{"compound": "gaseous SbO2(OH)", "system": "name: hydroxodioxoantimony", "method": "G0W0@ωB97X-D3(BJ)//ωB97X-D3(BJ)", "vertical ionization energy from occupied level 1 (counted from the HOMO, degenerate levels as one) [eV]": 11.6}
{"compound": "a 4-atom In cluster on monolayer MoTe2", "system": "lowest heaped or upright form", "method": "r²SCAN+rVV10", "minimum intra-cluster In-In bond length [Å]": 2.78, "nearest-neighbour distance to surface Te [Å]": 3.03, "Σq_Bader over the cluster atoms [e]": 0.51, "net spin magnetisation of the cluster by Hirshfeld partitioning [μB]": 0.0, "cluster/support interaction energy with the isolated cluster kept at its adsorbed geometry (positive for attraction) [eV]": 1.84}
{"compound": "bare (100) face of TiN", "system": "F atom (in FS; bonded to S) of reacted SF4 (split into FS (on Ti) and 3 × F (on Ti)), adsorbate coverage of 0.86 per nm²", "method": "PBEsol ΔSCF on r²SCAN+rVV10 geometries", "remark": "not checked against measurements; other products may be lower", "ΔE_B(F 1s) + Φ(adsorbate-free surface), relative to the average over 4 F bonded to S in gaseous SF4 [eV]": -6.33}
{"compound": "a Si dangling bond (backed by two Si and one O) near the interface of Al2O3 on Si(001)", "system": "0.6 Å into the Si from interface 2, the lower (001) face of Si against Al2O3, total charge 0, reaction: Si• + HF → Si-F + H", "method": "HSE06 hybrid DFT", "remark": "one path at one site in one model; the released atom ends up bonded, not free; an end point may not be fully relaxed; the path dips below its start; not checked against measurements", "energy of the reaction-path starting point relative to the neutral dangling bond and HF at infinite separation [eV]": -0.07}
{"compound": "diffusion of the pair of substitutional P and a vacancy on Si sites along the Σ5 (310)[001] symmetric tilt grain boundary in fluorite CoSi2", "method": "RPBE", "remark": "not checked against measurements; a lower path may exist", "migration barrier along [1-30] [eV]": 2.77}
{"compound": "amorphous indium gallium zinc oxide with an atomic ratio of In:Ga:Zn = 1:2:1", "system": "O atom (bonded to 2 Ga and 1 Zn at 1.82 to 1.97 Å), melt-quench model no. 6, without defects", "method": "LAK on r²SCAN geometries", "remark": "such values missed their lab check; a learned potential made the glass", "¹⁷O NMR quadrupolar coupling parameter C_Q [MHz]": -3.93}
{"compound": "TaSi2", "space_group": "P6222, No. 180", "system": "Hf dissolved, rich limits from the elemental reference phases or the onset of spontaneous vacancy formation, neglecting secondary compound phases", "method": "RPBE on r²SCAN geometries", "remark": "the same calculation in r2SCAN missed its lab check; this route is in doubt", "Q (V_Ta mechanism, equilibrium, Ta-rich, from the most stable site) [eV]": 8.30, "equilibrium activation energy for diffusion by the Ta vacancy mechanism, relative to its most stable site (Si-rich limit) [eV]": 6.97}
{"compound": "clean (10-10) facet of AlN", "system": "ordered monolayer of the carboxylic acid C3H6O2 (R-COOH → RCOO* + H*, R = ethyl, H* on a surface anion), Γ = 4.32 molecules nm⁻², 2/cell", "method": "rev-vdW-DF2", "remark": "not checked against measurements", "monolayer formation energy per molecule from the uncoated substrate and the vapor (negative values favorable) [eV]": -4.12, "energy change per unit area on reaction of the gas with the uncoated surface (negative if energy is released) [eV/nm²]": -17.8}